formula, symmetry, functional, remark, result, experiment
tetragonal bismuth chloride oxide, -, r2SCAN+D4, -, highest Γ-point phonon frequency including LO-TO splitting 541 cm-1, -
CoLi3MnNiO6, C2, HSEsol, -, highest Γ-point phonon frequency including LO-TO splitting 730 cm-1, -
chalcopyrite cadmium silicon phosphide, -, HSEsol, -, highest Γ-point phonon frequency including LO-TO splitting 522 cm-1, -
cubic perovskite rubidium cobalt fluoride, -, RPBE, -, highest Γ-point phonon frequency including LO-TO splitting 372 cm-1, -
copper(II) metaarsenite, P42/mbc, r2SCAN+D4, with HSE06's ε∞, highest Γ-point phonon frequency including LO-TO splitting 787 cm-1, -
rutile MnF2, P42/mnm, "r2SCAN+U, with HSE06's ε∞", -, highest Γ-point phonon frequency including LO-TO splitting 495 cm-1, -
lithium nickel phosphate, Pnma, B3LYP, -, highest Γ-point phonon frequency including LO-TO splitting 1170 cm-1, -
sodium trititanate, P21/m, RPBE, -, highest Γ-point phonon frequency including LO-TO splitting 891 cm-1, -
potassium fluoride, Fm-3m, hybrid DFT (HSE06), -, highest Γ-point phonon frequency including LO-TO splitting 315 cm-1; Γ-point LO phonon wavenumber 315 cm-1, zone-centre LO phonon 326 cm⁻¹ (cubic)
geikielite (magnesium titanate), R-3, revPBE, -, highest Γ-point phonon frequency including LO-TO splitting 768 cm-1, -
titanium aluminum carbide 312, P63/mmc, PBE0, "the same as without the splitting, since it is a metal in PBE0", highest Γ-point phonon frequency including LO-TO splitting 696 cm-1, -
holmium phosphate, I41/amd, DFT (r2SCAN), -, highest Γ-point phonon frequency including LO-TO splitting 1189 cm-1, -